According to r2SCAN+rVV10, Pt2Si(112) (I4/mmm) grown on NdS(100) (Fm-3m) has a work of separation W_sep of 1.91 J/m², a shortest film–substrate distance of 2.97 Å and a ΔΦ (Pt2Si relative to NdS) of 2.91 eV. According to r2SCAN+rVV10, La2O3(0001) (P-3m1) grown on AgLaOS(001) (P4/nmm) has a work of separation W_sep of 0.79 J/m², a shortest film–substrate distance of 2.25 Å and an interface dipole Δ of -0.68 eV. According to r2SCAN+rVV10, Hf(0001) (P63/mmc) grown on ScPt3(111) (Pm-3m) has a work of separation W_sep of 4.92 J/m², a shortest film–substrate distance of 2.75 Å and a ΔΦ (Hf relative to ScPt3) of -0.38 eV. At the r2SCAN+rVV10 level, PtSe2(0001) (P-3m1) grown on Ta2Ni(110) (I4/mcm) shows a work of separation W_sep of 2.53 J/m², a shortest film–substrate distance of 2.53 Å and a ΔΦ (PtSe2 relative to Ta2Ni) of 0.97 eV. According to r2SCAN+rVV10, MoTe2(001) (P21/m) grown on MgGeN2(100) (Pna21) (remark: this method failed a lab check: work of separation) has a work of separation W_sep of 0.48 J/m². At the r2SCAN+rVV10 level, P-3m1 HfS2(0001) on Fm-3m HfO2(111) shows a work of separation W_sep of 0.44 J/m², a shortest film–substrate distance of 3.27 Å and an interface dipole Δ of -0.59 eV. At the r2SCAN+rVV10 level, LaSe(100) (Fm-3m) grown on Ru(10-10) (P63/mmc) shows a work of separation W_sep of 3.03 J/m², a shortest film–substrate distance of 2.52 Å and a ΔΦ (LaSe relative to Ru) of -2.57 eV. According to r2SCAN+rVV10, GaN(110) (F-43m) grown on TeO2(101) (P41212) has a work of separation W_sep of 1.11 J/m², a shortest film–substrate distance of 1.91 Å and an interface dipole Δ of 0.59 eV. According to r2SCAN+rVV10, Cu3Au(111) in contact with B-ended Ta2B(001) has a work of separation W_sep of 3.47 J/m², an effective work of adhesion min(W_sep, 2γ_metal) of 3.26 J/m², a Young–Dupré contact angle of 0 degrees and an interlayer distance at the interface of 1.54 Å. At the r2SCAN+rVV10 level, Rh(001) in contact with Y2SiO5(001) (remark: this method failed a lab check: a work of adhesion's change between two substrates) shows a work of separation W_sep of 1.34 J/m², an effective work of adhesion min(W_sep, 2γ_metal) of 1.34 J/m² and a Young–Dupré contact angle of 124 degrees. According to r2SCAN+rVV10, Pm-3m SrTl(100) on Pnma LaYO3(100) (remark: this method failed a lab check: work of separation) has a work of separation W_sep of 0.86 J/m². At the r2SCAN+rVV10 level, Sr2Ta2O7(010) (Cmcm) grown on FeSe2(101) (Pnnm) shows a work of separation W_sep of 0.37 J/m², a shortest film–substrate distance of 3.13 Å and an interface dipole Δ of 0.24 eV. At the r2SCAN+rVV10 level, ScAlN2(010) (Pmc21) [wurtzite (10-10)] grown on Ca4As2O(001) (I4/mmm) shows a work of separation W_sep of 1.23 J/m², a shortest film–substrate distance of 2.48 Å and an interface dipole Δ of -1.21 eV. According to r2SCAN+rVV10, AgYTe2(101) (P-421m) grown on Ge2Sb2Te5(0001) (P-3m1) has a work of separation W_sep of 0.30 J/m², a shortest film–substrate distance of 3.36 Å and an interface dipole Δ of 0.30 eV. According to r2SCAN+rVV10, RuAl(110) (Pm-3m) grown on ZrSiO4(100) (I41/amd) (remark: this method failed a lab check: work of separation) has a work of separation W_sep of 1.08 J/m². At the r2SCAN+rVV10 level, Cmcm SnSe(010) on P63/mmc Sc2O2S(0001) shows a work of separation W_sep of 0.44 J/m², a shortest film–substrate distance of 3.03 Å and an interface dipole Δ of -0.10 eV.